Calculated properties

## 4H-SiC [P6_3mc], vanadium incorporated on the silicon sublattice adjacent to magnesium incorporated on the silicon sublattice, 4H structure, charge state -2, defect point group C1
RPBE at r2SCAN's lattice results
average distance between the defect Mg atom and 4 neighboring C atoms: 2.086 Å